DFT results

FeCo2Ga in P4/mmm
functional: SevenNet-0 (machine-learned potential)
shear modulus (VRH average): 61.68 GPa
E_Hill: 162.0 GPa
C11: 239.0 GPa
C12: 59.15 GPa
C13: 131.9 GPa
C33: 182.6 GPa

Co3Pd in P-6m2
functional: MACE-MPA-0 (machine-learned potential)
shear modulus (VRH average): 86.74 GPa
E_Hill: 225.9 GPa
C11: 322.9 GPa
C12: 147.2 GPa
C13: 104.4 GPa
C33: 354.9 GPa

FeKF6 in R-3
functional: PET-OMat-S (machine-learned potential)
shear modulus (VRH average): 6.62 GPa
E_Hill: 17.69 GPa
C11: 28.58 GPa
C12: 15.29 GPa
C13: 10.12 GPa
C33: 34.51 GPa

PdSiTe in Pca21
functional: PET-MAD-S 1.6 (machine-learned potential)
shear modulus (VRH average): 49.88 GPa
E_Hill: 128.4 GPa
Hill-averaged Poisson ratio: 0.287
longitudinal sound velocity vl (polycrystalline): 4.827 km/s
S-wave velocity of the polycrystalline material: 2.640 km/s
θD from elastic constants: 321.5 K

Pb3Ti2 in Fdd2
functional: PET-OMat-S (machine-learned potential)
shear modulus (VRH average): 20.77 GPa
E_Hill: 56.20 GPa
Hill-averaged Poisson ratio: 0.353
longitudinal sound velocity vl (polycrystalline): 3.041 km/s
S-wave velocity of the polycrystalline material: 1.450 km/s
θD from elastic constants: 168.1 K

Co4PtPd4 in I4/mmm
functional: EAM (force field)
shear modulus (VRH average): 65.01 GPa
E_Hill: 176.4 GPa
C11: 311.1 GPa
C12: 121.2 GPa
C13: 181.5 GPa
C33: 262.6 GPa

Si4CGe3 in P3m1
functional: SevenNet-l3i5 (machine-learned potential)
shear modulus (VRH average): 27.67 GPa
E_Hill: 73.55 GPa
C11: 91.11 GPa
C12: 47.67 GPa
C13: 59.29 GPa
C33: 160.8 GPa

ScAgSi in P-62m
functional: MACE-MPA-0 (machine-learned potential)
shear modulus (VRH average): 62.36 GPa
E_Hill: 154.5 GPa
C11: 172.0 GPa
C12: 49.69 GPa
C13: 70.90 GPa
C33: 160.0 GPa

HgGeO3 in R-3c
functional: MACE-MPA-0 (machine-learned potential)
shear modulus (VRH average): 77.15 GPa
E_Hill: 200.5 GPa
Hill-averaged Poisson ratio: 0.299
longitudinal sound velocity vl (polycrystalline): 5.356 km/s
S-wave velocity of the polycrystalline material: 2.866 km/s
θD from elastic constants: 424.0 K

YNbS4 in C2/c
functional: MACE-MPA-0 (machine-learned potential)
shear modulus (VRH average): 21.15 GPa
E_Hill: 56.46 GPa
Hill-averaged Poisson ratio: 0.335
longitudinal sound velocity vl (polycrystalline): 4.673 km/s
S-wave velocity of the polycrystalline material: 2.329 km/s
θD from elastic constants: 277.6 K

CdBaO2 in P4/mmm
functional: HISS
shear modulus (VRH average): 48.80 GPa
E_Hill: 126.2 GPa
C11: 154.8 GPa
C12: 77.60 GPa
C13: 65.02 GPa
C33: 189.3 GPa

GdCaPTe in R3m
functional: SevenNet-0 (machine-learned potential)
shear modulus (VRH average): 28.67 GPa
E_Hill: 72.87 GPa
C11: 91.75 GPa
C12: 32.77 GPa
C13: 36.29 GPa
C33: 82.92 GPa

ZnNiAs in P4/nmm
functional: PET-OMat-S (machine-learned potential)
shear modulus (VRH average): 41.10 GPa
E_Hill: 108.8 GPa
energy relative to the F-43m phase: 6.40 meV atom⁻¹
Hill-averaged Poisson ratio: 0.323
longitudinal sound velocity vl (polycrystalline): 4.593 km/s
S-wave velocity of the polycrystalline material: 2.347 km/s

WPd3 in Pm-3n, on the lattice of WNi3
functional: EAM (force field)
shear modulus (VRH average): 55.67 GPa
E_Hill: 162.0 GPa
C11: 928.4 GPa
C12: 437.2 GPa
C44: 5.85 GPa
Hill-averaged Poisson ratio: 0.455

Sr2RuAuZn6 in C2/m
functional: PET-MAD-S 1.6 (machine-learned potential)
remark: doubtful
shear modulus (VRH average): 17.47 GPa
E_Hill: 47.95 GPa
Hill-averaged Poisson ratio: 0.373
longitudinal sound velocity vl (polycrystalline): 3.633 km/s
S-wave velocity of the polycrystalline material: 1.636 km/s
θD from elastic constants: 196.0 K

AuLi4Mn in Cmmm
functional: SevenNet-l3i5 (machine-learned potential)
remark: not the ground state
shear modulus (VRH average): 19.33 GPa
E_Hill: 51.51 GPa
highest phonon frequency at q = 0 for the cell used in the calculation: 402.9 cm^-1
Hill-averaged Poisson ratio: 0.332
longitudinal sound velocity vl (polycrystalline): 3.909 km/s
S-wave velocity of the polycrystalline material: 1.959 km/s